crystal	case	method	remark	result
the reaction NH3* → NH2* + H* on Ir(211) precovered with 1.6 (EtCp) per nm²	1.82 nm² cell	optB88-vdW//rev-vdW-DF2	not checked against measurements	reaction energy relative to isolated adsorbed species, without coadsorbate interactions -0.71 eV
the reaction N2* → 2 N* on Al-terminated D023-ZrAl3(110)	-	r2SCAN+rVV10//rev-vdW-DF2	not checked against measurements	reaction energy relative to isolated adsorbed species, without coadsorbate interactions -2.36 eV
the reaction SiH3SiH2SiH2* → SiH2SiH2* + SiH3* on Mo/Si-terminated tetragonal MoSi2(110)	-	RPBE//rev-vdW-DF2	not checked against measurements; a bond is so stretched that an adsorbate may be little more than its pieces	reaction energy relative to isolated adsorbed species, without coadsorbate interactions 0.08 eV
the reaction Hf(NH2)Br4* → Hf(NH2)Br3* + Br* on Hf/N-terminated HfN(100)	-	r2SCAN+rVV10//rev-vdW-DF2	this method puts whole depositions too far uphill	reaction energy relative to isolated adsorbed species, without coadsorbate interactions -0.69 eV
the reaction CH3OH* → CH2OH* + H* on Ru(10-15) precovered with 1.8 acac per nm²	1.69 nm² cell, acac: acetylacetonate	RPBE//rev-vdW-DF2	not checked against measurements	reaction energy relative to isolated adsorbed species, without coadsorbate interactions -0.12 eV
Si(100)-(2×1):H with one H per dimer atom	etch step (*Si)2(*SiH)Si• + Br2(g) → (*Si)2(*SiH)SiBr + Br(g) (the dangling bond taking Br from Br2), 1.18 nm² surface cell	HSE06-D3(BJ)//r2SCAN+rVV10	not checked against measurements; without the halogen atom's spin-orbit coupling	E_rxn (non-interacting products minus non-interacting reactants) -1.51 eV
decomposition step of surface-bound cyclic C(CHO)CHCHCHCH to cyclic C(CO)CHCHCHCH plus adsorbed H on Rh(100)	-	r2SCAN+rVV10//rev-vdW-DF2	not checked against measurements	reaction energy relative to isolated adsorbed species, without coadsorbate interactions 0.08 eV
RuO2 (110) surface, no adsorbates	etch step XeF2(g) → 2 F (each on 1 Ru) + Xe (near the surface, with no covalent bond to it) (XeF2 breaking its Xe-F bond), 1.18 nm² surface cell	RPBE//r2SCAN+rVV10	not checked against measurements; its electronic state is in doubt; r2SCAN+rVV10's magnetism here may be an artefact	reaction energy from the separated reactants to the product -3.81 eV
reaction Al(CH3CH(CH2)CH3)(iPr-amd)* → Al(CH3CH(CH2)CH3)* + iPr-amd* on Al/Cu-terminated η2-CuAl(001) (axes b < c < a)	iPr-amd: N,N'-diisopropylacetamidinate	r2SCAN+rVV10//rev-vdW-DF2	this method puts whole depositions too far uphill	reaction energy relative to isolated adsorbed species, without coadsorbate interactions 0.43 eV
(10-10) face of α-quartz SiO2 carrying 7.6 vicinal silanol groups per nm²	etch step (*O)SiF3 + HF(g) → *OH + SiF4(g) (HF breaking the last Si-O back bond, with a neighbouring group of the surface as the proton's relay; once the site has reacted with 2 HF), 1.31 nm² surface cell	HSE06-D3(BJ)//r2SCAN+rVV10 with a ωB97M-V cluster correction	not checked against measurements; other bonds change too	E_rxn (non-interacting products minus non-interacting reactants) 0.02 eV; energy of the adsorbed products relative to the separated reactants -0.31 eV
Ge(110):F (1 F per top Ge)	etch step (*Ge)GeF3 + HF(g) → *GeH + GeF4(g) (HF breaking the last Ge-Ge back bond; once the site has reacted with 2 F2), 1.36 nm² surface cell	HSE06-D3(BJ)//r2SCAN+rVV10 with a ωB97M-V cluster correction	not checked against measurements; may include the relief of strain in an etched pit; other bonds change too	E_rxn (non-interacting products minus non-interacting reactants) -0.26 eV; energy of the adsorbed products relative to the separated reactants -0.61 eV; energy required to desorb the volatile reaction product 0.35 eV
elementary step MoF6* + * → MoF5* + F* on Mo5Si3(110) with Si termination	-	rev-vdW-DF2	this method puts whole depositions too far uphill	reaction energy relative to isolated adsorbed species, without coadsorbate interactions -1.41 eV
elementary step AlFI2* + * → AlFI* + I* on NiAl(100) with Al termination	-	optB88-vdW//rev-vdW-DF2	this method puts whole depositions too far uphill	reaction energy relative to isolated adsorbed species, without coadsorbate interactions -0.14 eV
elementary step H2O* → OH* + H* on C6H6-covered Mo(321) with 1.2 preadsorbed C6H6 per nm²	surface cell area 1.67 nm²	r2SCAN+rVV10//rev-vdW-DF2	not checked against measurements	reaction energy relative to isolated adsorbed species, without coadsorbate interactions -1.87 eV
otherwise clean Si(111)-2×2 with adatoms	reaction Br* + H* → HBr(g) (recombinative desorption) at an adatom and the nearest rest atom (Ge-Br and Ge-H), 1.54 nm² cell	rev-vdW-DF2//r2SCAN+rVV10	not checked against measurements	reaction energy to the separated products 1.58 eV
splitting of surface-bound MoP(PF3)2 into surface-bound Mo(PF3)2 and one phosphorus adatom on the (001) face of beta-Mo2N terminated by molybdenum and nitrogen	-	RPBE//rev-vdW-DF2	this method puts whole depositions too far uphill	reaction energy relative to isolated adsorbed species, without coadsorbate interactions 0.17 eV